Calculated properties

SevenNet-l3i5 (machine-learned potential) predicts that Ta₂RuCo (P4/mmm) has a G_VRH of 25.46 GPa, a Hill-averaged Young's modulus of 73.91 GPa, a νH of 0.451, a vL (polycrystal) of 4.476 km s⁻¹, a shear sound speed (polycrystalline) of 1.332 km s⁻¹ and a Debye characteristic temperature from elastic data of 182.9 K.
MACE-MPA-0+D3(BJ) (machine-learned potential) predicts that C₂H₈Cl₂N₄S₂Zn (P-1) has a G_VRH of 4.75 GPa, a Hill-averaged Young's modulus of 12.74 GPa and a νH of 0.341.
DFT (r2SCAN) predicts that K₂In₂IBr₅ (P1) has a G_VRH of 4.91 GPa, a Hill-averaged Young's modulus of 13.28 GPa, a νH of 0.352, a vL (polycrystal) of 2.424 km s⁻¹ and a shear sound speed (polycrystalline) of 1.157 km s⁻¹.
DFT-PBEsol gives LaFe2Pb (P63/mmc) a G_VRH of 27.66 GPa, a Hill-averaged Young's modulus of 74.19 GPa, a single-crystal elastic constant C11 of 149.7 GPa, a single-crystal elastic constant C12 of 108.7 GPa, a single-crystal elastic constant C13 of 36.33 GPa and a single-crystal elastic constant C33 of 92.95 GPa.
DFT-PBEsol predicts that RbGdSeS (P2/m) (on the lattice of CsGdSeS) has a G_VRH of 20.47 GPa, a Hill-averaged Young's modulus of 50.07 GPa, a maximum local spin moment of 6.932 Bohr magnetons, a νH of 0.223, a vL (polycrystal) of 3.442 km s⁻¹ and a shear sound speed (polycrystalline) of 2.055 km s⁻¹.
SevenNet-l3i5 (machine-learned potential) gives Fe2Pd9Bi (I4/mmm) (I4/mmm order with 67% unlike pairs) (remark: not the ground state) a G_VRH of 58.91 GPa, a Hill-averaged Young's modulus of 159.4 GPa, a max. Γ phonon freq. (computed cell) of 233.9 cm-1, a configurational energy (P4/mmm ordering taken as zero) of 26.18 meV/atom, a νH of 0.353 and a vL (polycrystal) of 4.794 km s⁻¹.
BEEF-vdW gives Li6AsP (P-6m2) a G_VRH of 34.61 GPa, a Hill-averaged Young's modulus of 80.84 GPa, a single-crystal elastic constant C11 of 103.0 GPa, a single-crystal elastic constant C12 of 21.28 GPa and a single-crystal elastic constant C13 of 4.03 GPa.
PET-MAD-S 1.6 (machine-learned potential) predicts that CsRbK₂Cl₄ (P2/m) has a G_VRH of 9.52 GPa, a Hill-averaged Young's modulus of 23.95 GPa, a νH of 0.258, a vL (polycrystal) of 3.357 km s⁻¹, a shear sound speed (polycrystalline) of 1.917 km s⁻¹ and a Debye characteristic temperature from elastic data of 193.7 K.
PET-MAD-S 1.6 (machine-learned potential) predicts that Zr₃W₃Ir₂ (Pmm2) has a G_VRH of 91.07 GPa, a Hill-averaged Young's modulus of 235.6 GPa, a νH of 0.294, a vL (polycrystal) of 4.639 km s⁻¹, a shear sound speed (polycrystalline) of 2.507 km s⁻¹ and a Debye characteristic temperature from elastic data of 321.9 K.
vdW-DF-C09 predicts that AgIn3As2S2 (P-4m2) has a G_VRH of 17.53 GPa, a Hill-averaged Young's modulus of 47.72 GPa, a single-crystal elastic constant C11 of 90.65 GPa, a single-crystal elastic constant C12 of 35.19 GPa, a single-crystal elastic constant C13 of 49.10 GPa and a single-crystal elastic constant C33 of 67.98 GPa.
DFT-PBEsol gives In₂Ti₂O₇ (C2/m) a G_VRH of 42.80 GPa, a Hill-averaged Young's modulus of 116.1 GPa, a νH of 0.356, a vL (polycrystal) of 6.306 km s⁻¹ and a shear sound speed (polycrystalline) of 2.980 km s⁻¹.
MACE-MPA-0 (machine-learned potential) predicts that MgCu₂Zn₃O₆ (P31m) has a G_VRH of 25.35 GPa, a Hill-averaged Young's modulus of 71.16 GPa, a single-crystal elastic constant C11 of 160.8 GPa, a single-crystal elastic constant C12 of 115.0 GPa, a single-crystal elastic constant C13 of 94.76 GPa and a single-crystal elastic constant C33 of 174.6 GPa.
PET-OMat-S (machine-learned potential) gives MoFe2Ge (Ama2) a G_VRH of 64.42 GPa, a Hill-averaged Young's modulus of 169.2 GPa, a νH of 0.314, a vL (polycrystal) of 5.179 km s⁻¹, a shear sound speed (polycrystalline) of 2.699 km s⁻¹ and a Debye characteristic temperature from elastic data of 380.9 K.
r2SCAN+D3(BJ) predicts that He (Fm-3m) (at 4 GPa) has a G_VRH of 7.58 GPa, a Hill-averaged Young's modulus of 19.74 GPa, a single-crystal elastic constant C11 of 21.86 GPa, a single-crystal elastic constant C12 of 13.95 GPa and a single-crystal elastic constant C44 of 11.71 GPa.
MACE-MPA-0 (machine-learned potential) gives Sn5SeTe4 (R-3m) a G_VRH of 20.62 GPa, a Hill-averaged Young's modulus of 52.60 GPa, a single-crystal elastic constant C11 of 65.97 GPa, a single-crystal elastic constant C12 of 21.15 GPa, a single-crystal elastic constant C13 of 31.01 GPa and a single-crystal elastic constant C33 of 53.24 GPa.
SevenNet-l3i5 (machine-learned potential) predicts that CaBi₂NbO₆ (R3) has a G_VRH of 22.11 GPa, a Hill-averaged Young's modulus of 58.83 GPa, a single-crystal elastic constant C11 of 128.4 GPa, a single-crystal elastic constant C12 of 88.26 GPa, a single-crystal elastic constant C13 of 38.10 GPa and a single-crystal elastic constant C33 of 46.22 GPa.